Compound & Symmetry & Case & Method & Remark & Result \\
\hline
Si(100)-(2×1):H with one H per dimer atom & - & etch step (*Si)2(*SiH)SiH + CF3(g) → (*Si)2(*SiH)Si• + CHF3(g) (CF3• taking H), 1.18 nm² surface cell & r²SCAN+rVV10 & its k-points omit Γ, so the gap may be too wide & computed gap of the thin slab with its surface states (before the step) 1.69 eV; computed gap of the thin slab with its surface states (at the transition state) 1.62 eV; computed gap of the thin slab with its surface states (after the step, with any gaseous product gone) 1.13 eV \\
amorphous In-Ga oxide (In:Ga = 1:5) & - & In atom (neighbours O at 2.05, 2.11, 2.11, 2.11 and 2.25 Å; nearest metal Ga at 2.97 Å; 2.6 Å from the defect) at interstitial H (charge +1; as a hydroxyl; nearest metals Ga at 2.5 Å, In at 2.6 Å, Ga at 2.6 Å, In at 2.6 Å and Ga at 2.7 Å) & r2SCAN & not checked against measurements; a learned potential made the glass; without the cell's charged background, about 0.2 eV higher per unit of positive charge; with the core hole its sign may differ & initial-state In 1s binding-energy shift (relative to its element's mean in the defect-free film) -0.19 eV; initial-state In 1s binding-energy shift (relative to the same atom without the defect) 0.40 eV \\
rutile TiO2 & P42/mnm & Os on Ti's site, charge +1, spin 3/2, about D2h symmetry, nucleus: Ti with 6 O at 1.93 to 2.00 Å, 3.59 Å from the atom with the most spin, mean of 4 alike & DD-PBE0 on HSE06 geometries & not checked against measurements & quadrupole coupling eQVzz/h of ⁴⁷Ti -19.0 MHz \\
alpha-quartz SiO2 & P3221 & C on Si's site next to interstitial Na, charge 0, spin 1/2, about C1 symmetry, nucleus: Si with 4 O at 1.61 to 1.62 Å, 2.9 Å from the atom with the most spin & HSE06 & the isotropic part lacks core polarization & isotropic ²⁹Si hyperfine coupling a -50.0 MHz; axial ²⁹Si hyperfine coupling b (A∥ = a + 2b) -3.71 MHz \\
interstitial Ru in amorphous La$_2$O$_3$ & - & net charge +2, mean of the cells & DD-PBE0 on r²SCAN geometries & not checked against measurements; a learned potential made the glass; a lower path may be missing; may be too low, as a lower state was found; a saddle is unconfirmed; the glass settles at the lowest site, which raises the barrier & barrier to migrate 10 Å from its lowest site 4.32 eV \\
Σ9 (7 7 10)/(-1 -1 14)[1-10] asymmetric tilt grain boundary in bcc Ta & - & - & LAK + Landauer transport & the same calculation in r2SCAN missed its lab check; may include another fault beside the boundary; may depend on the cell's size & specific resistance 1.43 fΩ m²; mean electron reflection probability (incident from the (7 7 10) grain) 69.9 %; mean electron reflection probability (incident from the (-1 -1 14) grain) 70.9 %; Landauer conductance per area 0.4921 ×10¹⁵ S/m² \\
Ti diffusion in the Rh bulk & - & - & r2SCAN & this method missed its lab check & migration barrier of the pair of substitutional Ti and a vacancy on Rh sites 2.00 eV \\
TaN & P-62m & Br trapped at a vacancy of Ta, the lowest of the inequivalent Ta sites & r2SCAN & not checked against measurements; the small cell strains the interstitial, raising its energy; includes the vacancy's move to another kind of site & log10 of the vacancies per host atom needed to trap half of the Br (100 °C) -67.4; log10 of the vacancies per host atom needed to trap half of the Br (400 °C) -37.6; log10 of the vacancies per host atom needed to trap half of the Br (800 °C) -23.8 \\
parallel bilayer of MoSi$_2$N$_4$ sliding from AbBcBbA BcCaCcB to AbBcBbA CaAbAaC stacking & - & out-of-plane pressure of 2 GPa, stacking labeled bottom to top, anions in uppercase & optB86b-vdW & not checked against measurements & lattice constant (fixed at the lone layer's) 2.903 Å; change in the electrostatic potential step (vacuum above minus below) -402.2 mV; switchable 2D polarization (half the magnitude of the change in the vertical dipole per area) 1.781 pC/m; peak interlayer shear stress 760 MPa; 2D elastic constant C11 of one layer 539.1 N/m; 2D elastic constant C12 of one layer 155.6 N/m \\
Ru(0001) surface with a monolayer of hydrogen adsorbed at fcc hollow sites & - & In atom (bonded to 3 Cl, and to Ru of the surface) of intact adsorbed InCl3, at a coverage of 0.99/nm² & RPBE ΔSCF on r²SCAN+rVV10 geometries & not checked against measurements & core-level In 3d5/2 binding-energy shift (relative to In bonded to 3 Cl in gaseous InCl3, after adding the adsorbate-free surface's work function) -4.17 eV \\
solution equilibrium [Ir(H$_2$O)$_6$]^3+ + C$_2$H$_4$NO$_2$^- <=> [Ir(C$_2$H$_4$NO$_2$)(H$_2$O)$_4$]^2+ + 2 H$_2$O with water as the solvent & - & ligand, in any protonation state: glycinate & DLPNO-CCSD(T)/CBS//B3LYP-D4 plus ωB97M-V/SMD solvation with no outer waters & the same calculation in ωB97M-V/SMD missed its lab check; the method's mean absolute error on like measurements is 9.5 log units & log10 of the binding constant at 25 °C 34.4 \\
cubic Sc$_2$O$_3$ & Ia$\bar{3}$ & $\mathrm{F_{O}}$-$\mathrm{Al_{Sc}}$ complex, charge -1, on the Sc site with 6 O at 2.12 Å, atom: Sc with 5 O at 2.06 to 2.31 Å and 1 F at 2.19 Å, 2.2 Å from the defect & r²SCAN ΔSCF & such values missed their lab check, which had only other elements & core-level Sc 2p binding-energy shift (relative to the same site in the perfect crystal) -1.98 eV; core-level Sc 2p binding-energy shift (relative to the mean over Sc's sites in the perfect crystal) -2.01 eV; initial-state part of the Sc 2p shift (relative to the same site in the perfect crystal) -0.67 eV; final-state (screening) part of the Sc 2p shift (relative to the same site in the perfect crystal) -1.31 eV \\
the gas-phase silylation HfCl4 + Si2Cl6 → Hf(SiCl3)Cl3 + SiCl4 & - & - & ωB97X-D3(BJ) & - & Si-Cl distance (new bond in the second product) 2.02 Å; Si-Cl Mayer bond order (new bond in the second product) 1.25; Hirshfeld charge on the Si in the second product 0.34 e \\
hydrolysis of the Al–Sb bond in the AlSb cluster model Al(OH)$_2$(H$_2$O)-SbH$_2$ by H2O in aqueous solution & - & hydrolysis in pure water, 3 additional explicit water molecules & ωB97M-V/C-PCM//B3LYP-D4 & this method missed its lab check; includes the metal's uptake of water; the metal may hold too few waters & Gibbs energy of the intermediate relative to the separated reactants (with the bond broken and no new group other than water on the metal, 25 °C) -7.4 kJ/mol; Gibbs energy of the second transition state relative to the separated reactants (H transfer, 25 °C) 1.4 kJ/mol \\
β-Si$_3$N$_4$(10$\bar{1}$0) with surface group densities of 4.5 nm⁻² for NH$_2$ and 4.5 nm⁻² for NH & - & etch step (*N)2Si(OH)2 + H2O(g) + H2O(g) → (*N)Si(OH)3 + *NH + H2O(g) (H2O breaking the Si-N back bond, with a second H2O as the proton's relay; once the site has reacted with 1 H2O), 1.32 nm² surface cell & r²SCAN+rVV10 & - & zero-point correction to the activation barrier (from the adsorbed state) -0.09 eV; zero-point correction to the transition-state energy (relative to the separated reactants) 0.10 eV; zero-point correction to the co-adsorption energy of both molecules before reaction 0.19 eV; zero-point correction to the reaction energy (from the separated reactants to the separated products) 0.12 eV \\
GaSb & - & $\mathrm{H_{i}}$-$\mathrm{Vac_{Sb}}$ complex, defect charge 0, Cs point symmetry & HSE06 at r²SCAN's lattice & - & bond length H-Ga (at the defect, 64-site cell, one k-point) 1.574 Å \\
A-La$_2$O$_3$ & - & $\mathrm{Cr_{La}}$, charge -1, spin 2, about C1 symmetry, nucleus: Cr with 4 O at 2.00 to 2.11 Å, part of the defect and with the most spin & HSE06 & - & net spin on the atom (in its Voronoi cell) 3.734 electrons; net s spin on the atom (in its PAW sphere) 0.059 electrons; net p spin on the atom (in its PAW sphere) 0.028 electrons; net d spin on the atom (in its PAW sphere) 3.495 electrons \\
amorphous Ga-Zn-O with Ga:Zn = 5:1 & - & O atom (bonded to 2 Ga and 1 Zn; to 3 Ga and 1 Zn without the defect; 2.87 Å from the defect) at an O vacancy holding two H (charge +2; as one H on metal and a hydroxyl; the missing O was bonded to 3 Ga; nearest metals Ga at 1.6 Å, Ga at 2.6 Å, Ga at 3.0 Å, Ga at 3.3 Å and Ga at 3.3 Å) & r2SCAN & such values missed their lab check; a learned potential made the glass & quadrupole coupling C_Q of ¹⁷O 4.66 MHz; field-gradient asymmetry η 0.28 \\
TiSi$_2$ & Cmcm & $\mathrm{Ni_{Si}}$, most stable of the symmetry-inequivalent sites, chemical-potential limits from the pure elements or the onset of spontaneous vacancies, other compounds neglected & optB86b-vdW on r²SCAN geometries & not checked against measurements & solution energy (Ti-rich, Ni from bulk Ni) -1.42 eV; solution energy (Si-rich, Ni from bulk Ni) -0.57 eV \\
ordered Hf$_{0.5}$Zr$_{0.5}$O$_2$ & Pc & $\mathrm{Mn_{Hf}}$, polar orthorhombic phase, Hf and Zr in alternate (001) planes, charge 0, spin 3/2, about C1 symmetry, nucleus: O with 1 Mn at 2.05 Å, 2 Zr at 2.15 to 2.41 Å and 1 Hf at 2.29 Å, 2.05 Å from the atom with the most spin & DD-PBE0 on HSE06 geometries & - & isotropic ¹⁷O hyperfine coupling a 1.01 MHz; axial ¹⁷O hyperfine coupling b (A∥ = a + 2b) 2.46 MHz; quadrupole coupling eQVzz/h of ¹⁷O -3.20 MHz; net spin on the atom (in its Voronoi cell) -0.018 electrons \\
zircon-type HfSiO$_4$ & - & $\mathrm{Gd_{Si}}$, using elemental reference phases for the atomic chemical potentials & r²SCAN with HSE06 band edges & not converged with the cell's size; the guest's 4f shell is frozen; not checked against measurements & formation energy with Fermi level in mid gap 3.48 eV; most stable charge with Fermi level in mid gap -1 e \\
reaction Sc(Me-amd)3* → Sc(CH3NC(CH3)NCH2)(Me-amd)2* + H* on Al/Sc-terminated Al3Sc(111) precovered with 10.3 Sc per nm² & - & 2.03 nm² cell, Me-amd: N,N'-dimethylacetamidinate & harmonic transition-state theory on optB88-vdW//rev-vdW-DF2 & the same calculation in rev-vdW-DF2 missed its lab check on clean surfaces' barriers; the surface itself rearranges; the barrier may be too high, as the path starts above the reactants' lowest state; may be too fast, as any rise to the separated fragments isn't counted & log10 of the forward rate constant in s⁻¹ (200 °C) 6.7; log10 of the forward rate constant in s⁻¹ (300 °C) 7.8; log10 of the forward rate constant in s⁻¹ (400 °C) 8.5 \\
gaseous Si(iPr)F2 & - & name: difluoro(isopropyl)silicon & binary-encounter-Bethe (BEB) theory on G0W0 levels//ωB97X-D3(BJ) & not checked against measurements & electron-impact ionization rate coefficient (Maxwellian electrons, kT = 2 eV) 2.2e-16 m³/s; electron-impact ionization rate coefficient (Maxwellian electrons, kT = 3 eV) 1.9e-15 m³/s; electron-impact ionization rate coefficient (Maxwellian electrons, kT = 5 eV) 1.4e-14 m³/s; electron-impact ionization rate coefficient (Maxwellian electrons, kT = 10 eV) 8e-14 m³/s \\
first transition state in the aqueous oxidation of the Si-H bond of SiH(SiH3)2-H (a cluster model of silicon) by H2O2 & - & 6 further explicit waters, etchant at 1 mol/L, multistep oxidation; at this point: Si-O forms & B3LYP-D4/C-PCM & - & Si-H distance (bond to the leaving group) 1.535 Å; magnitude of the imaginary frequency 67 cm-1; Si-O distance (forming bond) 2.220 Å; angle between the forming bond and the bond to the leaving group 174 degrees \\
(111) surface of TiN with a full oxygen overlayer where the next nitrogen layer would lie and hydrogen on every third oxygen atom & - & In atom (in C2H6In; bonded to 2 C, and to 2 O of the surface) of the adsorbed product of the step O-H* + InMe3 → O-InMe2* + CH4, at a coverage of 1.08/nm² & r²SCAN ΔSCF on r²SCAN+rVV10 geometries & its lab check passed, but had no case like this; an idealized termination; its calibration, in a metal, may not carry over; the product may have lower forms & core-level In 3d5/2 binding energy (from the Fermi level, calibrated to one measured line) 445.23 eV \\
Al(C$_2$H$_5$)Cl* dissociating to Al(C$_2$H$_5$)* + Cl* on Al/Cu-terminated θ-CuAl$_2$(101) & - & - & RPBE//rev-vdW-DF2 & this method puts whole depositions too far uphill & reaction energy (each species adsorbed separately) -0.07 eV \\
surface reaction Ni(CH$_3$NC(CH$_3$)NCH$_2$)(ads) → Ni(ads) + CH$_3$NC(CH$_3$)NCH$_2$(ads) on Ni$_2$Al$_3$(10$\bar{1}$1) (Al termination) & - & - & rev-vdW-DF2 & the saddle has no imaginary mode on a rigid slab & Ni-N distance in the transition state (breaking bond) 3.17 Å; net Bader charge on the adsorbate in the transition state -3.26 e; zero-point correction to the forward barrier 0.00 eV \\
otherwise adsorbate-free AlN(10$\bar{1}$0) surface & - & reaction GaCl3(g) + NH2* → NH(GaCl2)* + HCl(g) (exchange with a surface group; the two bonds swap partners) at a surface Al atom, H* on an N next to the site, 1.23 nm² cell & HSE06-D3(BJ)//r²SCAN+rVV10 & not checked against measurements; the products lie above the transition state; the reference surface relaxed to a lower form; the saddle covers only part of the step; the surface rearranged as it relaxed & activation barrier (from the adsorbed state) 2.40 eV; transition-state energy (relative to the separated reactants) -1.70 eV; overall barrier (largest rise from any state to a later one, desorption included) 3.18 eV \\
amorphous mixed oxide of indium, gallium and zinc in the atomic proportions 3:2:1 & - & O atom (bonded to 2 In and 2 Zn; 3.40 Å from the defect) at an O vacancy holding one H (charge -1; as H on metal; the missing O was bonded to 2 In, 1 Ga and 1 Zn; nearest metals Ga at 2.1 Å, In at 2.1 Å, Zn at 2.5 Å, In at 2.5 Å and In at 3.6 Å) & r2SCAN & such values missed their lab check; a learned potential made the glass; metals trap two of the electrons, and in HSE06 such forms are almost never as stable as charge +1; includes a lasting rearrangement of the glass & quadrupole coupling C_Q of ¹⁷O 2.03 MHz; field-gradient asymmetry η 0.09 \\
hydrogen-terminated germanium (111) with one Ge-H bond per top-layer atom & - & etch step (*Ge)3GeH + Br(g) → (*Ge)3Ge• + HBr(g) (Br• taking H), 1.25 nm² surface cell & HSE06-D3(BJ)//r²SCAN+rVV10 with a CCSD(T) cluster correction & this method missed its lab check on barriers; no saddle was found; semilocal DFT tends to lower or remove radicals' barriers & overall barrier (largest rise from any state to a later one, desorption included) 0.15 eV \\
GaN, layered hexagonal, buckling suppressed by constraint, cation-site dopants Ca (16.7%) and Zr (16.7%) & - & 0% biaxial strain relative to the wurtzite phase's (0001) plane, one Ga$_{32}$Ca$_8$Zr$_8$N$_{48}$ SQS cell & HSE06 on r²SCAN+rVV10 geometries & not checked against measurements & highest filled level relative to the wurtzite film's (aligned at the anions) 0.01 eV; lowest empty level relative to the wurtzite film's (aligned at the anions) 0.26 eV \\
Nb$_3$Al & Pm$\bar{3}$n & self-supporting film (orientation (100), thickness 0.98 nm), 7-atomic-layer film at 300 K, mixed Al–Nb termination at each surface, current flow along the less conducting <100> direction in the film plane & PBEsol on rescaled r²SCAN geometries & not checked against measurements; functionals differ widely on its moments & ballistic conductance per width (Fermi level shifted by -0.2 eV) 5.57 G₀/nm; ballistic conductance per width (Fermi level shifted by -0.1 eV) 6.05 G₀/nm; ballistic conductance per width (Fermi level shifted by +0.1 eV) 4.93 G₀/nm; ballistic conductance per width (Fermi level shifted by +0.2 eV) 5.02 G₀/nm \\